Calculated properties

formula; theory; remark; H(products) − H(reactants) at 298 K [kJ mol⁻¹]
the gas-phase ligand exchange NbI5 + BCl3 → NbClI4 + BCl2I; r2SCAN-D4//ωB97X-D3(BJ); not checked against measurements; 15.1